Simulation summary

Calculations on MnAl3 in I4/mmm with DFT-PBEsol yield an electrical resistivity along the a axis at room temperature of 27 μΩ cm and a ρc(300 K) of 45 μΩ cm. When MnAl3 (phase not stated) is measured, the resistivity is 500 μΩ cm. Calculations on Fe8Co in I4/mmm with DFT-PBEsol yield an electrical resistivity along the a axis at room temperature of 7.2 μΩ cm and a ρc(300 K) of 7.0 μΩ cm. Calculations on intermetallic YPd5Al2 in I4/mmm with DFT (r2SCAN) yield an electrical resistivity along the a axis at room temperature of 8.0 μΩ cm and a ρc(300 K) of 14 μΩ cm. With DFT (r2SCAN), we obtain for intermetallic MgZr4Rh in P4/mmm an electrical resistivity along the a axis at room temperature of 36 μΩ cm and a ρc(300 K) of 92 μΩ cm. With PBEsol+SOC, we obtain for Ta4NiP (tantalum nickel phosphide) in P4/mcc an electrical resistivity along the a axis at room temperature of 100 μΩ cm and a ρc(300 K) of 57 μΩ cm. With DFT (r2SCAN), we obtain for Sc4Sb3Se in Cmmm an electrical resistivity along the a axis at room temperature of 23 μΩ cm, a ρb(300 K) of 21 μΩ cm and a ρc(300 K) of 23 μΩ cm. Calculations on BaAu5 in P6/mmm with DFT (r2SCAN) yield an electrical resistivity along the a axis at room temperature of 42 μΩ cm and a ρc(300 K) of 16 μΩ cm. With DFT (r2SCAN), we obtain for intermetallic Pt2RhSn in P4/mmm an electrical resistivity along the a axis at room temperature of 49 μΩ cm and a ρc(300 K) of 38 μΩ cm. With DFT (r2SCAN), we obtain for TbRuSi in Pnma an electrical resistivity along the a axis at room temperature of 150 μΩ cm, a ρb(300 K) of 55 μΩ cm and a ρc(300 K) of 67 μΩ cm. With DFT (r2SCAN), we obtain for Ca2PdZn2 in Immm an electrical resistivity along the a axis at room temperature of 16 μΩ cm, a ρb(300 K) of 17 μΩ cm and a ρc(300 K) of 31 μΩ cm. With DFT (r2SCAN), we obtain for Nb in Cccm an electrical resistivity along the a axis at room temperature of 31 μΩ cm, a ρb(300 K) of 30 μΩ cm and a ρc(300 K) of 62 μΩ cm. Measurements on Nb (Im-3m) find a resistivity of 15.2 μΩ cm (273 K). Measurements on Nb (bcc, Im-3m) find a resistivity of 12.5 μΩ cm (273 K). Calculations on YGe2 (yttrium germanide) in Cmmm with DFT (r2SCAN) yield an electrical resistivity along the a axis at room temperature of 55 μΩ cm, a ρb(300 K) of 87 μΩ cm and a ρc(300 K) of 43 μΩ cm. In the lab, YGe2 (phase not stated) shows a resistivity of 98 μΩ cm (298 K). Calculations on intermetallic VWMo6 in P4/mmm with DFT (r2SCAN) yield an electrical resistivity along the a axis at room temperature of 6.5 μΩ cm and a ρc(300 K) of 6.8 μΩ cm. Calculations on intermetallic Ba3Mg3In8 in Immm with DFT (r2SCAN) yield an electrical resistivity along the a axis at room temperature of 38 μΩ cm, a ρb(300 K) of 60 μΩ cm and a ρc(300 K) of 29 μΩ cm. Calculations on Fe6CoGe (iron cobalt germanide) in P4/mmm with DFT-PBEsol yield an electrical resistivity along the a axis at room temperature of 12 μΩ cm and a ρc(300 K) of 10 μΩ cm. With DFT (r2SCAN), we obtain for LaOsGe3 in I4mm an electrical resistivity along the a axis at room temperature of 42 μΩ cm and a ρc(300 K) of 23 μΩ cm. With DFT (r2SCAN), we obtain for intermetallic LaMg2 in P6_3/mmc an electrical resistivity along the a axis at room temperature of 140 μΩ cm and a ρc(300 K) of 200 μΩ cm. Calculations on intermetallic ZrIn2 in I4_1/amd with DFT (r2SCAN) yield an electrical resistivity along the a axis at room temperature of 22 μΩ cm and a ρc(300 K) of 29 μΩ cm. Calculations on intermetallic CaPdPb in P-62m with DFT (r2SCAN) yield an electrical resistivity along the a axis at room temperature of 44 μΩ cm and a ρc(300 K) of 37 μΩ cm. Calculations on L10 AgAu with DFT (r2SCAN) yield an electrical resistivity along the a axis at room temperature of 2.5 μΩ cm and a ρc(300 K) of 3.0 μΩ cm. With DFT (r2SCAN), we obtain for intermetallic TmPtAl in Pnma an electrical resistivity along the a axis at room temperature of 23 μΩ cm, a ρb(300 K) of 23 μΩ cm and a ρc(300 K) of 44 μΩ cm. With DFT (r2SCAN), we obtain for intermetallic DyZn5 in P6/mmm an electrical resistivity along the a axis at room temperature of 21 μΩ cm and a ρc(300 K) of 13 μΩ cm. With DFT (r2SCAN), we obtain for Nb2InC MAX phase an electrical resistivity along the a axis at room temperature of 20 μΩ cm and a ρc(300 K) of 41 μΩ cm. Calculations on Sc3Ge7 (scandium germanide) in Cmmm with DFT (r2SCAN) yield an electrical resistivity along the a axis at room temperature of 20 μΩ cm, a ρb(300 K) of 57 μΩ cm and a ρc(300 K) of 27 μΩ cm. Calculations on Ta5Al3C (tantalum aluminum carbide) in P6_3/mcm with PBEsol+SOC yield an electrical resistivity along the a axis at room temperature of 140 μΩ cm and a ρc(300 K) of 34 μΩ cm. Calculations on intermetallic Sc4PdPt2Zn in R-3m with DFT (r2SCAN) yield an electrical resistivity along the a axis at room temperature of 26 μΩ cm and a ρc(300 K) of 31 μΩ cm. With DFT (r2SCAN), we obtain for La2O (lanthanum oxide) in P4/mmm an electrical resistivity along the a axis at room temperature of 60 μΩ cm and a ρc(300 K) of 53 μΩ cm. Calculations on intermetallic YScZn2Sn2 in P6_3/mmc with PBEsol+SOC yield an electrical resistivity along the a axis at room temperature of 17 μΩ cm and a ρc(300 K) of 31 μΩ cm. With DFT-PBEsol, we obtain for Ti3P-type Ta3Si an electrical resistivity along the a axis at room temperature of 140 μΩ cm and a ρc(300 K) of 120 μΩ cm. With DFT (r2SCAN), we obtain for TaNb2Mo3 in P4/mmm an electrical resistivity along the a axis at room temperature of 4.7 μΩ cm and a ρc(300 K) of 5.7 μΩ cm. Calculations on InSb-IV in Cmcm with PBEsol+SOC yield an electrical resistivity along the a axis at room temperature of 15 μΩ cm, a ρb(300 K) of 22 μΩ cm and a ρc(300 K) of 39 μΩ cm. Calculations on BaRhPdSn2 in P4/nmm with DFT (r2SCAN) yield an electrical resistivity along the a axis at room temperature of 21 μΩ cm and a ρc(300 K) of 44 μΩ cm.